Computed values

Si8Ge5Sn3 [No. 156], Mn_Si (site 5 of 8), 1 out of 24 by r2SCAN => lattice constant a 4.042 Å, lattice constant c 26.60 Å, mean distance from the doped site to its 4 nearest neighbours 2.469 Å, change in volume per atom 0.350 %